DFT results

DFT (r2SCAN) run on low-density amorphous structure of InGaZnO4 at 5.53 grams per cubic centimetre, In atom (bonded to 5 O; 3.92 Å from the defect) at an O vacancy holding one H (charge +1; as H on metal; the missing O was bonded to 1 Ga and 3 Zn; nearest metals Ga at 1.9 Å, Zn at 2.1 Å, Zn at 2.7 Å, Zn at 3.3 Å and Zn at 3.4 Å) (remark: not checked against measurements; a learned potential made the glass; without the cell's charged background, about 0.2 eV higher per unit of positive charge; with the core hole its sign may differ) finished: initial-state In 1s binding energy relative to the average for indium in the defect-free film = 0.02 eV, initial-state In 1s core-level shift (CLS) from the same atom's binding energy in the pristine structure = 0.00 eV